When Tl2BeBr4 [P21/m, monoclinic] is calculated with r2SCAN+rVV10, the isochoric specific heat capacity (298 K) is 0.222 kJ/(kg K).

We ran r2SCAN+rVV10 on ZnInGaSe3S [P1, triclinic] and found that its isochoric specific heat capacity (298 K) is 0.315 kJ/(kg K).

When picromerite (K2Mg(SO4)2·6H2O) is calculated with r2SCAN, the isochoric specific heat capacity (298 K) is 1.02 kJ/(kg K).

When xenotime-type ScAsO4 is calculated with r2SCAN, the isochoric specific heat capacity (298 K) is 0.584 kJ/(kg K).

We ran r2SCAN+rVV10 on TaO2I [Cmcm, orthorhombic] and found that its isochoric specific heat capacity (298 K) is 0.240 kJ/(kg K).

When NaCuPO4 [P212121] is calculated with r2SCAN, the isochoric specific heat capacity (298 K) is 0.676 kJ/(kg K).

We ran r2SCAN on Nd4Cu2O7 [C2/m, monoclinic] and found that its isochoric specific heat capacity (298 K) is 0.334 kJ/(kg K).

When Cd3BeO4 [Pmn21, orthorhombic] is calculated with r2SCAN, the isochoric specific heat capacity (298 K) is 0.378 kJ/(kg K).

When Al2TiO5 [Cmc21, orthorhombic] is calculated with r2SCAN, the isochoric specific heat capacity (298 K) is 0.743 kJ/(kg K).

When wurtz-stannite AgCd2GaSe4 [Pmn21] is calculated with r2SCAN+rVV10, the isochoric specific heat capacity (298 K) is 0.266 kJ/(kg K).

When NiSi3P4 [I-42m, tetragonal] is calculated with r2SCAN, the isochoric specific heat capacity (298 K) is 0.601 kJ/(kg K).

We ran r2SCAN+rVV10 on B2 CsCl and found that its isochoric specific heat capacity (298 K) is 0.291 kJ/(kg K).